Computed values

[r²SCAN] rhombohedral O6SbY3 in R-3: volume = 15 Å³ per atom
[optB88-vdW] NbB4 in Immm: volume = 9 Å³ per atom
[SG4] ScAuAl in P-62c, +1.6% biaxial strain in the (10-10) plane, other dimensions held (remark: doubtful: the k-mesh, or the interpolation on it, may be too coarse): energy relative to the unstrained cell = 6.907 meV/atom
[LDA] trigonal Al4Ga2N5P in P3m1: formation energy = -1.1 eV per atom
[PET-OMat-S (machine-learned potential)] rhombohedral Cu2Pt3Rh2 in R3m: shear modulus (Hill average) = 77.03 GPa, Young's modulus (Hill average) = 205.4 GPa, elastic constant C11 = 337.3 GPa, elastic constant C12 = 152.2 GPa, elastic constant C13 = 141.0 GPa, elastic constant C33 = 310.9 GPa
[SevenNet-0 (machine-learned potential)] Ba2RuCdN in P4/mmm: elastic constant C44 = 11.09 GPa, Poisson's ratio (Hill average) = 0.339, longitudinal speed of sound in a polycrystal = 3.489 km/s, transverse speed of sound in a polycrystal = 1.720 km/s, elastic Debye temperature = 188.1 K
[PET-OMAD-S (machine-learned potential)] rhombohedral CdCl6K2Sn in R3, on the lattice of K2CdSnBr6: elastic constant C11 = 9.39 GPa, elastic constant C12 = 3.44 GPa, elastic constant C13 = -4.51 GPa, elastic constant C33 = 12.06 GPa, elastic constant C44 = -8.59 GPa
[GAM] trigonal Mo2S2Se2Te2W in P3m1, P3m1 order with 4% unlike pairs (remark: doubtful: it includes the strain energy of another functional's geometry): energy relative to the P3m1 order with 0% unlike pairs = -0.169 meV/atom
[MACE-MPA-0 (machine-learned potential)] monoclinic BHfZr in P2/m, +1.6% biaxial strain in the (001) plane: volume = 17 Å³ per atom
[GGA-PBEsol] MnCo2Ni in P4/mmm (remark: not the ground state; doubtful; without LO-TO splitting): highest zone-center phonon = 293 cm⁻¹
[GGA-PBEsol] rhombohedral Ni2Np in R-3m, +1.5% uniaxial strain along [0001]: magnetic moment = 0.0 μB per atom; vs lab value: unstrained Ni2Np (Laves phase, Fd-3m): saturation moment per atom 0.367 μB (polycrystal, 5 K, extrapolated to saturation)
[GGA-PBEsol] trigonal InN2Sc in P3m1: longitudinal speed of sound in a polycrystal = 6.526 km/s, transverse speed of sound in a polycrystal = 3.321 km/s, elastic Debye temperature = 460.8 K
[r²SCAN] rhombohedral Al2C3Zr5 in R-3m: volume = 17 Å³ per atom
[PET-OMat-S (machine-learned potential)] rhombohedral AlFe6Ir in R-3m: formation energy = -0.1 eV per atom
[r²SCAN] tetragonal AgCo4Sn5 in P4/mmm: magnetic moment = 0.4 μB per atom
[r²SCAN] tetragonal CdHgS4Zn2 in I-4: volume = 22 Å³ per atom